Calculated properties

When the ligand-exchange pathway from MoBr<sub>4</sub> + SiH(CH<sub>3</sub>)<sub>3</sub> to MoHBr<sub>3</sub> + SiBr(CH<sub>3</sub>)<sub>3</sub> in the gas phase is calculated with PBE0-D3(BJ)//ωB97X-D3(BJ) (remark: not checked against measurements), the activation enthalpy at 298 K (from separated reactants, triplet path) is 55.6 kJ/mol.

We ran PBE0-D3(BJ)//ωB97X-D3(BJ) on the gas-phase protolysis Ni(CH2CHCH2)Cp + (CH3)3CNH2 → Ni((CH3)3CNH)Cp + CH3CHCH2 (remark: the same calculation in ωB97M-V missed its lab check on activation energies) and found that its activation enthalpy at 298 K (from separated reactants, triplet path) is 72.8 kJ/mol.

When Cu(acac)2 + O → Cu(CH<sub>3</sub>C(O)CHC(CH<sub>2</sub>)O)(acac) + OH in the gas phase (acac: acetylacetonate) is calculated with ωB97M-V//ωB97X-D3(BJ) (remark: this method missed its lab check on activation energies), the activation enthalpy at 298 K (from separated reactants, quartet path) is 18.7 kJ/mol.

When the gas-phase silylation MoO2(acac)2 + SiHCl3 → MoO2(SiCl3)(acac) + Hacac (Hacac: acetylacetone (enol), acac: acetylacetonate) is calculated with r2SCAN-D4//ωB97X-D3(BJ) (remark: not checked against measurements; a far lower saddle may exist), the activation enthalpy at 298 K (from separated reactants, singlet path) is 181.0 kJ/mol.

We ran ωB97M-V//ωB97X-D3(BJ) on BBr<sub>3</sub> + (CH<sub>3</sub>)<sub>3</sub>CNH<sub>2</sub> → BBr<sub>2</sub>NHC(CH<sub>3</sub>)<sub>3</sub> + HBr (gas-phase protonolysis) (remark: this method missed its lab check on activation energies) and found that its activation enthalpy at 298 K (from separated reactants, singlet path) is -18.5 kJ/mol.

When the gas-phase addition of NH<sub>3</sub> to W((CH<sub>3</sub>)<sub>3</sub>CN)2(N(CH<sub>3</sub>)<sub>2</sub>)2 giving W((CH<sub>3</sub>)<sub>3</sub>CNH)((CH<sub>3</sub>)<sub>3</sub>CN)(N(CH<sub>3</sub>)<sub>2</sub>)2(NH<sub>2</sub>) is calculated with r2SCAN-D4//ωB97X-D3(BJ) (remark: not checked against measurements), the activation enthalpy at 298 K (from separated reactants, singlet path) is 72.9 kJ/mol.

When the gas-phase protolysis Sc(Me-amd)Cp2 + HCOOH → Sc(Me-amd)(HCOO)Cp + CpH (Me-amd: N,N'-dimethylacetamidinate) is calculated with ωB97M-V//ωB97X-D3(BJ) (remark: this method missed its lab check on activation energies), the activation enthalpy at 298 K (from separated reactants, singlet path) is 23.9 kJ/mol.

When TaF<sub>5</sub> + PH<sub>3</sub> → Ta(PH<sub>2</sub>)F<sub>4</sub> + HF (gas-phase protonolysis) is calculated with r2SCAN-D4//ωB97X-D3(BJ) (remark: the same calculation in ωB97M-V missed its lab check on activation energies; the saddle lies below the separated products), the activation enthalpy at 298 K (from separated reactants, singlet path) is 104.4 kJ/mol.

When the gas-phase protolysis Sc(Me-amd)Cp2 + HCl → Sc(Me-amd)CpCl + CpH (Me-amd: N,N'-dimethylacetamidinate) is calculated with r2SCAN-D4//ωB97X-D3(BJ) (remark: the same calculation in ωB97M-V missed its lab check on activation energies; a lower saddle may exist), the activation enthalpy at 298 K (from separated reactants, singlet path) is 11.3 kJ/mol.

We ran r2SCAN-D4//ωB97X-D3(BJ) on SiH(CH<sub>3</sub>)<sub>3</sub> + PH<sub>3</sub> → CH<sub>3</sub>Si(CH<sub>3</sub>)<sub>2</sub>PH<sub>2</sub> + H<sub>2</sub> (gas-phase protonolysis) (remark: the same calculation in ωB97M-V missed its lab check on activation energies) and found that its activation enthalpy at 298 K (from separated reactants, singlet path) is 224.7 kJ/mol.

We ran ωB97M-V//ωB97X-D3(BJ) on the gas-phase protolysis Rh(CH2CHCHCH2)Cp + CH<sub>3</sub>SH → Rh(CH<sub>2</sub>CHCHCH<sub>2</sub>)(CH<sub>3</sub>S) + CpH (remark: this method missed its lab check on activation energies; the saddle lies below the separated products; part of the path wasn't followed, so the barrier may be higher) and found that its activation enthalpy at 298 K (from separated reactants, singlet path) is 99.9 kJ/mol.

We ran PW6B95-D3(BJ)//ωB97X-D3(BJ) on BHBr<sub>2</sub> + H<sub>2</sub> → BH<sub>2</sub>Br + HBr (gas-phase protonolysis) (remark: the same calculation in ωB97M-V missed its lab check on activation energies) and found that its activation enthalpy at 298 K (from separated reactants, singlet path) is 113.6 kJ/mol.

We ran r2SCAN-D4//ωB97X-D3(BJ) on the gas-phase reaction between Sn(N(CH<sub>3</sub>)<sub>2</sub>)4 and BH<sub>3</sub> that forms SnH(N(CH<sub>3</sub>)<sub>2</sub>)3 and BH<sub>2</sub>N(CH<sub>3</sub>)<sub>2</sub> (remark: not checked against measurements) and found that its activation enthalpy at 298 K (from separated reactants, singlet path) is -120.7 kJ/mol.

We ran ωB97M-V//ωB97X-D3(BJ) on the gas-phase protolysis SiH(CH3)3 + CH3C(O)OH → SiH(CH3)2(OC(CH3)(O)) + CH4 (remark: this method missed its lab check on activation energies) and found that its activation enthalpy at 298 K (from separated reactants, singlet path) is 152.9 kJ/mol.

When the gas-phase protolysis Ti(CH3)2Cp2 + CH3OH → Ti(CH3O)(CH3)Cp2 + CH4 is calculated with PBE0-D3(BJ)//ωB97X-D3(BJ) (remark: the same calculation in ωB97M-V missed its lab check on activation energies), the activation enthalpy at 298 K (from separated reactants, singlet path) is 61.1 kJ/mol.

When the protolytic elimination of HCl from W(OH)Cl₅ + H₂O to form W(OH)₂Cl₄ in the gas phase is calculated with CCSD(T)//ωB97X-D3(BJ) (remark: the same calculation in ωB97M-V missed its lab check on activation energies; its basis overbinds saddles with such heavy atoms, so the barrier is probably too low), the activation enthalpy at 298 K (from separated reactants, singlet path) is 63.0 kJ/mol.

When the ligand-exchange pathway from WF<sub>6</sub> + In(CH<sub>3</sub>)<sub>3</sub> to W(CH<sub>3</sub>)F<sub>5</sub> + In(CH<sub>3</sub>)<sub>2</sub>F in the gas phase is calculated with ωB97M-V//ωB97X-D3(BJ) (ωB97X-V for some structures) (remark: not checked against measurements; the saddle lies below the separated products), the activation enthalpy at 298 K (from separated reactants, singlet path) is 52.0 kJ/mol.

We ran ωB97M-V//ωB97X-D3(BJ) on ZrClI<sub>3</sub> + HI → ZrI<sub>4</sub> + HCl (gas-phase protonolysis) (remark: this method missed its lab check on activation energies) and found that its activation enthalpy at 298 K (from separated reactants, singlet path) is 42.7 kJ/mol.

When the gas-phase protolysis Ti(OH)3F + H2O → Ti(OH)4 + HF is calculated with CCSD(T)//ωB97X-D3(BJ) (remark: the same calculation in ωB97M-V missed its lab check on activation energies; the saddle lies below the separated products; its basis overbinds saddles with such heavy atoms, so the barrier is probably too low), the activation enthalpy at 298 K (from separated reactants, singlet path) is 28.0 kJ/mol.

When the gas-phase oxidative addition NbCp(CO)3 + CH3OH → NbH(CH3O)Cp(CO)3 is calculated with r2SCAN-D4//ωB97X-D3(BJ) (remark: the same calculation in ωB97M-V missed its lab check on activation energies), the activation enthalpy at 298 K (from separated reactants, singlet path) is 13.8 kJ/mol.

When the gas-phase reaction Hf(CH3O)(MeCp)2(CH3) + cyclo[CH2SiH2CH2SiH2] → Hf(CH2SiH2CH2SiH2(cyclo[CHCHCHCHC(CH3)]))(CH3O)(MeCp)(CH3) (second reactant: a molecular model of a carbosilane ring of two Si; surface modeled: a low-k organosilicate) is calculated with PW6B95-D3(BJ)//ωB97X-D3(BJ) (remark: not checked against measurements; another of the model's groups binds in the highest saddle, which may lie too low), the activation enthalpy at 298 K (from separated reactants, singlet path) is 185.0 kJ/mol.

When the gas-phase abstraction pathway from Ti(CH<sub>3</sub>)Cl<sub>3</sub> + SiCl<sub>3</sub> to Ti(CH<sub>3</sub>)Cl<sub>2</sub> + SiCl<sub>4</sub> is calculated with r2SCAN-D4//ωB97X-D3(BJ) (remark: the same calculation in ωB97M-V missed its lab check on activation energies), the activation enthalpy at 298 K (from separated reactants, doublet path) is 5.0 kJ/mol.

When the gas-phase ligand exchange Ta((CH3)3CN)(N(CH3)2)3 + SiH2Cl2 → TaH((CH3)3CN)(N(CH3)2)2 + SiHCl2N(CH3)2 is calculated with PW6B95-D3(BJ)//ωB97X-D3(BJ) (remark: not checked against measurements; the saddle lies below the separated products), the activation enthalpy at 298 K (from separated reactants, singlet path) is 16.2 kJ/mol.

When the protonolysis reaction VCl<sub>4</sub> + (CH<sub>3</sub>)<sub>3</sub>CNH<sub>2</sub> → V((CH<sub>3</sub>)<sub>3</sub>CNH)Cl<sub>3</sub> + HCl in the gas phase is calculated with PBE0-D3(BJ)//ωB97X-D3(BJ) (remark: the same calculation in ωB97M-V missed its lab check on activation energies), the activation enthalpy at 298 K (from separated reactants, doublet path) is 24.3 kJ/mol.

When the gas-phase insertion pathway from WF<sub>6</sub> + SiHCl to W(SiHClF)F<sub>5</sub> is calculated with PW6B95-D3(BJ)//ωB97X-D3(BJ) (remark: the same calculation in ωB97M-V missed its lab check on activation energies), the activation enthalpy at 298 K (from separated reactants, singlet path) is 17.2 kJ/mol.

When the gas-phase abstraction pathway from SnCl<sub>2</sub> + SiCl<sub>3</sub> to SnCl + SiCl<sub>4</sub> is calculated with PBE0-D3(BJ)//ωB97X-D3(BJ) (remark: the same calculation in ωB97M-V missed its lab check on activation energies), the activation enthalpy at 298 K (from separated reactants, doublet path) is -37.5 kJ/mol.

We ran ωB97M-V//ωB97X-D3(BJ) on the gas-phase protolysis Ti(CH3O)I3 + CH3OH → Ti(CH3O)2I2 + HI (remark: this method missed its lab check on activation energies) and found that its activation enthalpy at 298 K (from separated reactants, singlet path) is 7.5 kJ/mol.

When the gas-phase silylation InF3 + SiH2Cl2 → In(SiHCl2)F2 + HF is calculated with CCSD(T)//ωB97X-D3(BJ) (remark: not checked against measurements; its basis overbinds saddles with such heavy atoms, so the barrier is probably too low), the activation enthalpy at 298 K (from separated reactants, singlet path) is 89.5 kJ/mol.

When the ligand-exchange pathway from GeH<sub>4</sub> + AlI<sub>3</sub> to GeH<sub>3</sub>I + AlHI<sub>2</sub> in the gas phase is calculated with ωB97M-V//ωB97X-D3(BJ) (remark: not checked against measurements), the activation enthalpy at 298 K (from separated reactants, singlet path) is 85.7 kJ/mol.

When TaCl<sub>5</sub> + PH<sub>3</sub> → Ta(PH<sub>2</sub>)Cl<sub>4</sub> + HCl (gas-phase protonolysis) is calculated with ωB97M-V//ωB97X-D3(BJ) (remark: this method missed its lab check on activation energies), the activation enthalpy at 298 K (from separated reactants, singlet path) is 92.5 kJ/mol.

When the gas-phase reaction WF6 + Si(OH)(OSiH3)3 → W(OH)F5 + SiF(OSiH3)3 (second reactant: a molecular model of a lone silanol; surface modeled: silica) is calculated with r2SCAN-D4//ωB97X-D3(BJ) (remark: not checked against measurements; a lower saddle may exist), the activation enthalpy at 298 K (from separated reactants, singlet path) is 53.1 kJ/mol.

We ran PBE0-D3(BJ)//ωB97X-D3(BJ) on the ligand-exchange pathway from HfI<sub>4</sub> + SiH(CH<sub>3</sub>)<sub>3</sub> to HfHI<sub>3</sub> + SiI(CH<sub>3</sub>)<sub>3</sub> in the gas phase (remark: not checked against measurements; the saddle lies below the separated products) and found that its activation enthalpy at 298 K (from separated reactants, singlet path) is 79.4 kJ/mol.